{"formula": "polar orthorhombic (Pca21) ZrO₂ with Sc on 12.5% of the cation sites and compensating vacancies on 3.12% of the O sites", "case": "(001) film, in-plane biaxial strain 0%, a single quasi-random Zr₂₈Sc₄O₆₂ configuration", "xc": "r²SCAN+rVV10", "mean Born effective charge of Sc [e]": 3.96, "mean Born effective charge of Zr [e]": 5.32, "mean Born effective charge of O [e]": -2.66}
{"formula": "tetragonal Hf₀.₅Zr₀.₅O₂:Sc,W (P42/nmc, 12.5% Sc and 6.25% W relative to all cations)", "case": "zero external stress, random alloy modelled by one Hf₁₃Zr₁₃Sc₄W₂O₆₄ SQS", "xc": "r²SCAN+rVV10", "remark": "the tetragonal cell is distorted, and is tetragonal only on average", "mean Born effective charge of Sc [e]": 4.00, "mean Born effective charge of Hf [e]": 5.31, "mean Born effective charge of Zr [e]": 5.39, "mean Born effective charge of W [e]": 6.73, "mean Born effective charge of O [e]": -2.63}